Simulation summary

1. orthorhombic Si16BC14N(010) surface in Pmm2: r²SCAN surface formation energy 2.93 J/m²
2. tetragonal NbV3O10(110) surface in I4/mmm: r2SCAN+rVV10 surface formation energy 0.62 J/m²
3. AgCu2VSe4 in P-42m, (111) surface: r²SCAN (remark: may be polar) surface formation energy 0.54 J/m²
4. rhombohedral Li4ZnGa2(20-25) surface in R-3m: r²SCAN surface formation energy 0.71 J/m²
5. wurtzite-derived ZnSiN2(110) surface: r²SCAN surface formation energy 2.08 J/m²
6. tetragonal Pb2TiO6(210) surface in P42/mnm: r2SCAN+U (remark: may be polar) surface formation energy 1.03 J/m²
7. monoclinic Cs2RbAsTe3(210) surface in C2/c: r2SCAN+rVV10 surface formation energy 0.24 J/m²
8. tetragonal Mo2Tc(111) surface in P42/mmc: r2SCAN+rVV10 surface formation energy 3.57 J/m²
9. Sb8Se9S3 in P-1, (01-2) surface: r2SCAN+rVV10 surface formation energy 0.28 J/m²
10. orthorhombic RuGaAl(110) surface in Fdd2: r²SCAN surface formation energy 2.00 J/m²
11. perovskite NaMnF3(001) surface: r2SCAN+U surface formation energy 0.59 J/m²
12. orthorhombic RbKPdP2(100) surface in Cmc21: r2SCAN+rVV10 surface formation energy 0.53 J/m²